| Crystal | Space group | System | Theory | Result |
|---|---|---|---|---|
| InGa3Al2 | P4/mmm | start: r²SCAN | G0W0@r²SCAN | G0W0 electron lifetime at 2 eV 15.1 fs; electron λ_inel (2 eV, G₀W₀) 22.5 nm; τh at 2 eV (G₀W₀) 10.7 fs; inelastic mean free path (IMFP) of 2 eV holes from G₀W₀ 14.6 nm; electron λ_inel (5 eV, G₀W₀) 4.4 nm |
| beryllium silicide Be5Si3 | Cmcm | start: r²SCAN | G0W0@r²SCAN | G0W0 electron lifetime at 2 eV 10.7 fs; electron λ_inel (2 eV, G₀W₀) 6.2 nm; τh at 2 eV (G₀W₀) 9.6 fs; inelastic mean free path (IMFP) of 2 eV holes from G₀W₀ 7.9 nm; electron λ_inel (5 eV, G₀W₀) 2.1 nm |
| intermetallic NaPtHg | F-43m | start: r²SCAN | G0W0@r²SCAN | G0W0 electron lifetime at 2 eV 8.5 fs; electron λ_inel (2 eV, G₀W₀) 7.7 nm; τh at 2 eV (G₀W₀) 2.5 fs; inelastic mean free path (IMFP) of 2 eV holes from G₀W₀ 0.4 nm; electron λ_inel (5 eV, G₀W₀) 1.4 nm |
| α-Rh2As | - | - | G0W0@r²SCAN | G0W0 electron lifetime at 2 eV 11.3 fs; electron λ_inel (2 eV, G₀W₀) 7.1 nm; electron λ_inel (5 eV, G₀W₀) 2.2 nm; τh at 2 eV (G₀W₀) 5.4 fs; inelastic mean free path (IMFP) of 2 eV holes from G₀W₀ 1.6 nm |
| AcTe2S | Cmcm | start: r²SCAN | G0W0@r²SCAN | G0W0 electron lifetime at 2 eV 14.6 fs; electron λ_inel (2 eV, G₀W₀) 15.1 nm; electron λ_inel (5 eV, G₀W₀) 3.4 nm |
| gold silicide Au5Si3 | Cmmm | start: r²SCAN | G0W0@r²SCAN | G0W0 electron lifetime at 2 eV 15.3 fs; electron λ_inel (2 eV, G₀W₀) 8.7 nm; electron λ_inel (5 eV, G₀W₀) 2.4 nm |
| vanadium zinc nitride V3Zn2N | P4132 | start: r²SCAN | G0W0@r²SCAN | G0W0 electron lifetime at 2 eV 4.3 fs; electron λ_inel (2 eV, G₀W₀) 0.6 nm; τh at 2 eV (G₀W₀) 5.6 fs; inelastic mean free path (IMFP) of 2 eV holes from G₀W₀ 0.9 nm; electron λ_inel (5 eV, G₀W₀) 0.3 nm |
| CsCl-type ZrCo | - | - | G0W0@r²SCAN | G0W0 electron lifetime at 2 eV 5.8 fs; electron λ_inel (2 eV, G₀W₀) 2.2 nm; electron λ_inel (5 eV, G₀W₀) 1.0 nm; τh at 2 eV (G₀W₀) 8.3 fs; inelastic mean free path (IMFP) of 2 eV holes from G₀W₀ 1.8 nm |
| magnesium titanium nitride MgTi3N4 | Pm-3m | - | G0W0@r²SCAN | G0W0 electron lifetime at 2 eV 3.0 fs; electron λ_inel (2 eV, G₀W₀) 0.6 nm; electron λ_inel (5 eV, G₀W₀) 0.5 nm; τh at 2 eV (G₀W₀) 9.2 fs; inelastic mean free path (IMFP) of 2 eV holes from G₀W₀ 3.7 nm |
| intermetallic In4Ga | I4/m | start: r²SCAN | G0W0@r²SCAN | G0W0 electron lifetime at 2 eV 16.4 fs; electron λ_inel (2 eV, G₀W₀) 25.8 nm; τh at 2 eV (G₀W₀) 10.5 fs; inelastic mean free path (IMFP) of 2 eV holes from G₀W₀ 13.5 nm; electron λ_inel (5 eV, G₀W₀) 3.7 nm |
| lithium molybdenum nitride LiMoN2 | P63/mmc | - | G0W0@r²SCAN | G0W0 electron lifetime at 2 eV 2.6 fs; electron λ_inel (2 eV, G₀W₀) 1.2 nm; electron λ_inel (5 eV, G₀W₀) 0.6 nm; τh at 2 eV (G₀W₀) 2.9 fs; inelastic mean free path (IMFP) of 2 eV holes from G₀W₀ 1.0 nm |
| SbTe2 | P-3m1 | - | G0W0@r²SCAN | G0W0 electron lifetime at 2 eV 9.6 fs; electron λ_inel (2 eV, G₀W₀) 10.5 nm; electron λ_inel (5 eV, G₀W₀) 3.0 nm; τh at 2 eV (G₀W₀) 6.1 fs; inelastic mean free path (IMFP) of 2 eV holes from G₀W₀ 7.1 nm |
| intermetallic CuBe | Pm-3m | - | G0W0@r²SCAN | G0W0 electron lifetime at 2 eV 12.7 fs; electron λ_inel (2 eV, G₀W₀) 17.3 nm; electron λ_inel (5 eV, G₀W₀) 3.9 nm; τh at 2 eV (G₀W₀) 11.0 fs; inelastic mean free path (IMFP) of 2 eV holes from G₀W₀ 7.3 nm |
| mercury bismuth antimonide HgBiSb | C2/m | - | G0W0@r²SCAN | G0W0 electron lifetime at 2 eV 8.8 fs; electron λ_inel (2 eV, G₀W₀) 12.3 nm; electron λ_inel (5 eV, G₀W₀) 2.5 nm; τh at 2 eV (G₀W₀) 9.4 fs; inelastic mean free path (IMFP) of 2 eV holes from G₀W₀ 10.4 nm |
| hafnium gold carbide Hf2AuC | P63/mmc | - | G0W0@r²SCAN | G0W0 electron lifetime at 2 eV 5.2 fs; electron λ_inel (2 eV, G₀W₀) 2.4 nm; electron λ_inel (5 eV, G₀W₀) 0.8 nm; τh at 2 eV (G₀W₀) 5.8 fs; inelastic mean free path (IMFP) of 2 eV holes from G₀W₀ 3.2 nm |
| hafnium silicide Hf2Si3 | Pmmn | start: r²SCAN | G0W0@r²SCAN | G0W0 electron lifetime at 2 eV 15.9 fs; electron λ_inel (2 eV, G₀W₀) 7.8 nm; τh at 2 eV (G₀W₀) 16.5 fs; inelastic mean free path (IMFP) of 2 eV holes from G₀W₀ 6.6 nm; electron λ_inel (5 eV, G₀W₀) 1.3 nm |
| intermetallic Au4Sn | R-3m | start: r²SCAN | G0W0@r²SCAN | G0W0 electron lifetime at 2 eV 16.3 fs; electron λ_inel (2 eV, G₀W₀) 16.0 nm; τh at 2 eV (G₀W₀) 21.9 fs; inelastic mean free path (IMFP) of 2 eV holes from G₀W₀ 20.3 nm; electron λ_inel (5 eV, G₀W₀) 3.8 nm |
| As3Se2 | R-3m | - | G0W0@r²SCAN | G0W0 electron lifetime at 2 eV 17.9 fs; electron λ_inel (2 eV, G₀W₀) 11.8 nm; electron λ_inel (5 eV, G₀W₀) 1.7 nm; τh at 2 eV (G₀W₀) 4.5 fs; inelastic mean free path (IMFP) of 2 eV holes from G₀W₀ 3.0 nm |
| intermetallic MgCu6Ga6 | Immm | start: r²SCAN | G0W0@r²SCAN | G0W0 electron lifetime at 2 eV 17.5 fs; electron λ_inel (2 eV, G₀W₀) 14.1 nm; τh at 2 eV (G₀W₀) 13.5 fs; inelastic mean free path (IMFP) of 2 eV holes from G₀W₀ 7.4 nm; electron λ_inel (5 eV, G₀W₀) 3.4 nm |
| calcium nickel nitride Ca3NiN | Cmcm | start: r²SCAN | G0W0@r²SCAN | G0W0 electron lifetime at 2 eV 2.9 fs; electron λ_inel (2 eV, G₀W₀) 0.9 nm; τh at 2 eV (G₀W₀) 3.9 fs; inelastic mean free path (IMFP) of 2 eV holes from G₀W₀ 0.5 nm; electron λ_inel (5 eV, G₀W₀) 0.4 nm |
| Cu9Zn5 | R-3m | start: r²SCAN | G0W0@r²SCAN | G0W0 electron lifetime at 2 eV 14.2 fs; electron λ_inel (2 eV, G₀W₀) 15.5 nm; τh at 2 eV (G₀W₀) 21.2 fs; inelastic mean free path (IMFP) of 2 eV holes from G₀W₀ 4.8 nm; electron λ_inel (5 eV, G₀W₀) 4.0 nm |
| nickel germanide NiGe | Cmcm | - | G0W0@r²SCAN | G0W0 electron lifetime at 2 eV 10.5 fs; electron λ_inel (2 eV, G₀W₀) 10.3 nm; electron λ_inel (5 eV, G₀W₀) 2.3 nm; τh at 2 eV (G₀W₀) 5.6 fs; inelastic mean free path (IMFP) of 2 eV holes from G₀W₀ 0.8 nm |
| strontium tantalum nitride SrTaN2 | R-3m | - | G0W0@r²SCAN | G0W0 electron lifetime at 2 eV 3.6 fs; electron λ_inel (2 eV, G₀W₀) 1.4 nm; electron λ_inel (5 eV, G₀W₀) 1.0 nm |
| yttrium sulfide Y3S4 | I4/mmm | start: r²SCAN | G0W0@r²SCAN | G0W0 electron lifetime at 2 eV 4.0 fs; electron λ_inel (2 eV, G₀W₀) 2.4 nm; τh at 2 eV (G₀W₀) 24.2 fs; inelastic mean free path (IMFP) of 2 eV holes from G₀W₀ 5.1 nm; electron λ_inel (5 eV, G₀W₀) 0.8 nm |